Computed values

Task: estimate the r²SCAN+rVV10 result for CrV2Te4 (Cm).
Answer: magnetic moment per atom 1.1 μB/atom

Task: estimate the r²SCAN+D4 result for AuSbS (Pca21).
Answer: magnetic moment per atom 0.0 μB/atom